Simulation summary

Within r2SCAN, substitutional Ru on Ti sites at the (131) twin boundary of C54-TiSi2 (boundary solute density of one atom per 0.73 nm², a, b and c assigned from shortest to longest axis) (remark: not checked against measurements) is found to have a change in ideal work of separation per segregant atom, Rice-Wang thermodynamic model, segregant remaining at its as-fractured site (negative if embrittling) of -0.48 eV, a change in work of separation per area, solute retained at the site exposed by cleavage of -0.11 J m-2 and an E(solute at its as-cleaved free-surface site) − E(solute substituted in bulk TiSi2) of -0.73 eV.

Within r2SCAN, Cl at the Sc site in the (111)-oriented Al3Sc/TiN coincidence-lattice interface with N-terminated TiN (one solute per 0.87 nm² of interface, lattice-matched at 1:4 surface cells with a 0° twist, mismatch strain of -3.4% and -3.4% taken up by TiN) (remark: this method missed its lab check; an idealized interface, with no sites tried inside the TiN; the conductor would break within itself first) is found to have a Rice-Wang change in work of separation per solute atom, solute on the Al3Sc fracture surface (negative if embrittling) of -2.02 eV and a change in work of separation per unit area, solute on the Al3Sc fracture surface of -0.37 J m-2.

Within RPBE, interstitial H at the coincidence interface of tetragonal MoSi2(110) with Ru(0001) (one solute atom per 1.24 nm², matched at 7:19 surface cells, rotated by 4.2°, Ru strained by 1.6% and 1.3%) (remark: the same calculation in r2SCAN missed its lab check; an idealized interface, with no sites tried inside the Ru; the conductor would break within itself first) is found to have a Δ(2γ_int) per solute atom in the Rice-Wang model, solute on the Ru fracture surface (negative = embrittling) of -0.81 eV.

Within r2SCAN, C on a Si site at the Σ5 (310)[001] symmetric tilt grain boundary of CaF2-type CoSi2 (one impurity atom per 0.89 nm²) (remark: not checked against measurements; the host has moments that may be an artifact; the fracture surfaces are metastable) is found to have a change in ideal work of separation per segregant atom, Rice-Wang thermodynamic model, segregant remaining at its as-fractured site (negative if embrittling) of 0.31 eV, a change in work of separation per area, solute retained at the site exposed by cleavage of 0.06 J m-2 and an E(solute at its as-cleaved free-surface site) − E(solute substituted in bulk CoSi2) of -1.82 eV.